Simulation summary

Mn₂Pt₃Au₃ (Pmmm, no. 47) by r2SCAN (remark: without LO-TO splitting) → top zone-centre optical mode 194 cm-1
Mn₃CrCoGe₃ (P6₃22, no. 182) by MACE-MPA-0 (machine-learned potential) (remark: without LO-TO splitting) → top zone-centre optical mode 297 cm-1